DFT results

FeNbB4 (No. 191) was studied in r2SCAN+rVV10, where its density of states within about 0.4 eV of the Fermi energy equals 0.366 states/eV per atom.
As on the P site (next to 3 Mo and 3 Ta) in ordered Ta0.5Nb0.5Mo2P3 (No. 187) (1 out of 18) was studied in r2SCAN+SOC, where its density of states within about 0.4 eV of the Fermi energy equals 0.431 states/eV per atom.